Calculated properties

B₂MnRh(1 0 0) surface [P2₁/c] / r2SCAN / work function 5.11 eV
Co₄Mn₃Si(1 0 0) surface [I4/mmm] / r2SCAN / work function 4.55 eV
RhTe [P63/mmc], (10-10) surface / r2SCAN / work function 4.74 eV
Na3PtAg2Sn3 [Pnma], (010) surface / r2SCAN / work function 3.70 eV
NbSi(1 1 2) surface [Cmcm] / r2SCAN / work function 4.14 eV
Fe₆Ni₁₆Si₇ G-phase(1 0 0) surface / r2SCAN / work function 4.87 eV
ErLuNi(0 0 1) surface [Pnma], nonmagnetic calculation / r2SCAN / work function 2.75 eV
AsCTh₂(10-10) surface [P6₃/mmc] / r²SCAN+rVV10 / work function 3.41 eV